Q: What does hybrid DFT (HSE06) give for molybdenum in an interstitial position in GaN (charge +2, spin 1, about Cs symmetry, nucleus: Ga with 4 N at 1.93 to 1.96 Å, 3.88 Å from the atom with the most spin)?
A: The e²qQ/h for ⁶⁹Ga is 5.25 MHz, the EFG asymmetry (Vxx − Vyy)/Vzz is 0.32, the spin-up minus spin-down electron count in the atom's Voronoi cell is 0.013 electrons, the integrated s spin density inside the atomic PAW sphere is 0.003 electrons, the atomic p spin population ρp (PAW sphere) is 0.005 electrons and the integrated d spin density inside the atomic PAW sphere is 0.003 electrons.

Q: What does hybrid DFT (HSE06) give for a pair made of titanium replacing gallium and calcium replacing gallium in monoclinic Ga2O3 (charge +1, spin 1/2, on the Ga site with 6 O at a mean 2.00 Å and the Ga site with 6 O at a mean 2.00 Å, about C1 symmetry, nucleus: Ga with 6 O at 1.93 to 2.07 Å, 2.07 Å from the atom with the most spin)?
A: The e²qQ/h for ⁶⁹Ga is 15.4 MHz, the EFG asymmetry (Vxx − Vyy)/Vzz is 0.57, the spin-up minus spin-down electron count in the atom's Voronoi cell is -0.005 electrons, the integrated s spin density inside the atomic PAW sphere is -0.003 electrons and the atomic p spin population ρp (PAW sphere) is -0.005 electrons.